First-principles data

| crystal | space group | case | method | remark | result |
|---|---|---|---|---|---|
| the reaction CHCO* → CH* + CO* on Ru(0001) | - | - | r²SCAN+rVV10//rev-vdW-DF2 | the same calculation in rev-vdW-DF2 missed its lab check | Ea from the adsorbed reactant 0.43 eV |
| P42/nmc tetragonal ZrO2 containing 6.25% cerium on the metal sites | - | εxx = εyy = -1% referred to the polar phase's (001) plane, this phase's own lowest-energy orientation, one SQS realization, Zr30Ce2O64 | PBEsol | not checked against measurements | ε∞ (mean) 5.73 |
| hexagonal La2O3 | P-3m1 | Mn on La's site, in its lowest form at each charge | r2SCAN | not checked against measurements | charge-state transition level (2+/0) referenced to the VBM 1.21 eV; linear pressure coefficient of ε(+2/0) − E_VBM -29 meV/GPa; linear pressure coefficient of E_CBM − ε(+2/0) 31 meV/GPa |
| gaseous Mo(acac)3 | - | 10 Pa in 100 Pa of N2, acac: acetylacetonate | unimolecular rate theory on r²SCAN-D4//PBE0-D3(BJ) | the same calculation in ωB97M-V missed its lab check on main-group rates | log₁₀ k_uni,tot (s⁻¹), upper bound for one-step decomposition at T = 100 °C -21.7; log₁₀ k_uni,tot (s⁻¹), upper bound for one-step decomposition at T = 200 °C -12.6; log₁₀ k_uni,tot (s⁻¹), upper bound for one-step decomposition at T = 300 °C -7.9; log₁₀ k_uni,tot (s⁻¹), upper bound for one-step decomposition at T = 400 °C -4.5; temperature at which the upper bound on the total single-step unimolecular decomposition rate constant reaches 0.01 s⁻¹ 500 °C |
| rutile MgF2 | - | interstitial Zn (Zn_i), using elemental reference phases for the atomic chemical potentials | HSE06 | a lower state may be missing; the guest may have taken a host atom's site; not checked against measurements | midgap formation energy 2.17 eV; stable charge state q at midgap EF 2 e; E_form at the VBM (q = +2) -7.30 eV |
| Σ17 (530)[001] symmetric tilt grain boundary in bcc Mo | - | - | PBEsol + Landauer transport | the same calculation in r2SCAN missed its lab check | RA 0.815 fΩ m²; mean probability of electron backscattering at the interface 50.2 %; G/A (Landauer) 0.6157 ×10¹⁵ S/m² |
| diamond cubic Si | Fd-3m | Ge on Si's site next to interstitial N, charge +1, Cs symmetry, local vibrational mode: the 2nd highest of 2 | r2SCAN | - | fractional contribution of the defect's nitrogen atom to the kinetic energy of the mode 0.79; higher of the kinetic energy distribution (KED) fractions for the 2 silicon atoms 1.78 Å from the defect's nitrogen 0.10; squared amplitude of the normalised mass-weighted eigenvector on a Si atom 1.78 Å from the defect N, smaller of 2 such values 0.09; angle of the mode eigenvector to a ⟨110⟩ axis at the defect's nitrogen atom 15 deg |
| gaseous Ir(acac)(C2H4) | - | name: (acetylacetonato)(ethylene)iridium | ωB97X-D3(BJ) | - | E_ZPE 4.589 eV |
| amorphous Al2O3 surface with an OH density of 7.2 nm⁻² | - | reaction C5H9O2* + H2 → tBuCOOH + H* at a full inhibitor layer of pivalic acid (bound by tBuCOOH + OH* → C5H9O2* + H2O; 3.6 per nm²), in-plane cell area 1.11 nm² | r²SCAN+rVV10 | this method missed its lab check on layers' densities and losses; one patch of a glass that a learned potential made; the slab has a lower form | E(adsorbed products) − E(separated reactants) 0.82 eV; reaction energy from the separated reactants to the separated products 2.16 eV; gaseous product desorption energy 1.34 eV |
| the aqueous cleavage of the Si-O bond of Si(CH3)3-OSiH3 (a cluster model of a low-k organosilicate) by NH2O⁻ | - | 3 further explicit waters, etchant at 1 mol/L, associative path | r²SCAN-D4/SMD//B3LYP-D4 | this method missed its lab check | Gibbs energy of activation at 25 °C taken as the largest increase from the reactants or any preceding minimum 59.9 kJ/mol; common logarithm of the transition-state theory (TST) rate per bond per second in 1 molar etchant at 25 °C 2.3 |
| non-crystalline In–Ga–Zn oxide with [In]:[Ga]:[Zn] = 3:1:2 | - | In atom (bonded to 6 O; 3.86 Å from the defect) at interstitial H (charge +1; as a hydroxyl; nearest metals Zn at 2.2 Å, Ga at 2.5 Å, In at 2.6 Å, In at 2.9 Å and In at 2.9 Å) | r2SCAN | not checked against measurements; a learned potential made the glass; without the cell's charged background, about 0.2 eV higher per unit of positive charge; with the core hole its sign may differ | ΔEB(In 1s, initial state) with respect to the pristine-film In average -0.14 eV; initial-state contribution to the In 1s binding energy shift, referenced to the same atom with no defect present 0.12 eV |
| the second transition state in the aqueous cleavage of the Si-O bond of Si(OSiH3)(OH)2-OSiH3 (a cluster model of SiO2) by water (helped by HF) | - | 3 further explicit waters, etchant at 1 mol/L, associative path; at this point: 3 H transfers | B3LYP-D4/C-PCM | - | distance between the central Si and the leaving O 1.658 angstrom; abs(ν_imag) 550 cm⁻¹ |
| InGaZnO4 (amorphous, low density, 4.75 g/cm³) | - | O atom (neighbours Ga at 1.84 Å (which has 4 O), Ga at 1.88 Å (4 O), In at 2.25 Å (4 O)), sample 3, generated by quenching, no defect introduced, smeared by 1 eV, energy axis anchored to the peak position measured for ZnO | r²SCAN with a full core hole | not checked against measurements; a learned potential made the glass | σ_peak (O K-edge absorption, 1st of 2 peaks) 1.26 Mb; absolute height of the 2nd of 2 peaks in the oxygen K-edge absorption spectrum 0.92 Mb |
| hexagonal BeO | P63mc | I2 stacking fault on (0001), εxx = εyy = +2%, with x and y in the plane | HSE06 on r²SCAN geometries | - | electron potential-energy step across the fault, towards the cation face -0.332 eV |
| dissociation step *IrO(CH2CHCH2) → *IrO + *CH2CHCH2 on the (211) facet of Ir | - | - | rev-vdW-DF2 | this method missed its lab check | Ea from the adsorbed reactant 0.29 eV |
| monoclinic ZrO2 | P21/c | Fe on the Zr site (Fe_Zr), charge -1, spin 5/2, about C1 symmetry, nucleus: O with 2 Zr at 2.03 to 2.04 Å and 1 Fe at 2.05 Å, 2.05 Å from the atom with the most spin | r²SCAN on HSE06 geometries | in a test radical the isotropic part was over 25% off the all-electron value | ¹⁷O isotropic hyperfine coupling constant -12.8 MHz; anisotropic part b of the ¹⁷O hyperfine interaction (A∥ = a_iso + 2b) -3.67 MHz |
| gaseous Fe(C2Me2)(CO)3⁻ | - | doublet, anion of: (2-butyne)tricarbonyliron | ωB97X-D3(BJ) | - | center-to-ligand d_min(Fe–C) 1.774 angstrom; longest centre–ligand distance r_max(Fe–C) 1.942 angstrom; smallest angle subtended at iron by two bonded carbon atoms 100 deg; maximum C-Fe-C angle 107 deg; smallest C-Fe-C2Me2 angle 110 degrees; largest C-Fe-C2Me2 angle 118 degrees |
| amorphous SiO2 with 4.1 OH per nm² | - | H2 adsorbed on a full inhibitor layer of trimethoxy(phenyl)silane (bound by SiPh(OMe)3 + H* → SiC8H11O2* + CH4O; 2.1 per nm²), 1.45 nm² cell | r²SCAN+rVV10 | one patch of a glass that a learned potential made; the slab has a lower form | nearest molecule-to-surface H-H distance 2.55 angstrom; net molecular charge in the adsorbed state (Bader partitioning) 0.00 e |
| zinc–xenon neutral-atom pair in isolation | - | pair energy minus the sum of the isolated-atom energies, lowest state found | scalar-relativistic r²SCAN | not checked against measurements | two-body interaction energy at 1.3 Å separation 50.95 eV; two-body interaction energy at 1.4 Å separation 35.06 eV; two-body interaction energy at 1.5 Å separation 24.41 eV; two-body interaction energy at 1.6 Å separation 17.18 eV; two-body interaction energy at 1.8 Å separation 8.775 eV; two-body interaction energy at 2 Å separation 4.695 eV |
| non-crystalline In–Ga–Zn oxide with [In]:[Ga]:[Zn] = 2:2:1 | - | Ga atom (neighbours O at 1.83, 1.89, 1.95 and 2.01 Å; H at 1.82 Å; nearest metal In at 3.03 Å; 1.82 Å from the defect) at interstitial H (charge -1; as H on metal; nearest metals Ga at 1.8 Å, In at 1.9 Å, Ga at 2.8 Å, In at 3.1 Å and In at 3.3 Å) | r²SCAN ΔSCF | not checked against measurements; a learned potential made the glass; usually not the lowest form at this charge; without the cell's charged background, about 0.2 eV higher per unit of positive charge | ΔEB(Ga 2p) with respect to the pristine-film Ga average -0.27 eV |
| GaN (10-10) surface, NH2:Ga = 1:1 and H:N = 1:1 in the top layer, NH2 on Ga and H on N | - | reaction N-GaMe2* + H → N-GaMe(CH2)* + H2 (hydrogen abstraction by a radical; following N-H* + GaMe3 → N-GaMe2* + CH4; the grafted Ga is bonded to one N and one NH2 of the surface), in-plane supercell area 0.99 nm² | HSE06-D3(BJ)//r²SCAN+rVV10 | not checked against measurements | transition-state energy relative to the adsorbed state 0.29 eV; ETS relative to separated reactants 0.25 eV; Ea,rev (from adsorbed products) 0.38 eV; max(Ej − Ei) over all states i and later states j of the reaction path, including the desorbed state 0.29 eV |
| AlAs | - | Cu on the Al site (Cu_Al), charge state -2, free-carrier scattering neglected, defect concentration 1 × 10²⁰ cm⁻³ | r²SCAN + T-matrix and Boltzmann transport | this method missed its lab check on dopants that give free carriers; the defect's scattering is probably a little low | mode-averaged phonon-defect scattering rate at 0.5 THz with only the interatomic force constants (IFCs) perturbed 0.0059 ns⁻¹; mode-averaged phonon-defect scattering rate at 1 THz with only the interatomic force constants (IFCs) perturbed 0.10 ns⁻¹; mode-averaged phonon-defect scattering rate at 1.5 THz with only the interatomic force constants (IFCs) perturbed 0.67 ns⁻¹; mode-averaged phonon-defect scattering rate at 2 THz with only the interatomic force constants (IFCs) perturbed 4.1 ns⁻¹; mode-averaged phonon-defect scattering rate at 3 THz with only the interatomic force constants (IFCs) perturbed 56 ns⁻¹; mode-averaged phonon-defect scattering rate at 4 THz with only the interatomic force constants (IFCs) perturbed 49 ns⁻¹ |
| the aqueous cleavage of the B-N bond of B(OH)2-NHBH2 (a cluster model of boron nitride) by HF | - | 3 further explicit waters, etchant at 1 mol/L, associative path | DLPNO-CCSD(T)/CBS//B3LYP-D4 plus ωB97M-V/SMD solvation | this method missed its lab check; the change with temperature is unreliable | common logarithm of the transition-state theory (TST) rate per bond per second in 1 molar etchant at 80 °C 0.5 |
| orthorhombic YCoSi2 | Cmcm | geometry optimized at the r²SCAN level, axis convention c < a < b | r²SCAN+SOC | - | ballistic conductance per unit area across the (001) plane 0.745 ×10¹⁵ S/m²; ballistic conductance per unit area across the (100) plane 0.620 ×10¹⁵ S/m²; ballistic conductance per unit area across the (010) plane 0.313 ×10¹⁵ S/m²; ballistic conductance per unit area across the (110) plane 0.609 ×10¹⁵ S/m²; ballistic conductance per unit area across the (101) plane 0.692 ×10¹⁵ S/m²; ballistic conductance per unit area across the (011) plane 0.730 ×10¹⁵ S/m² |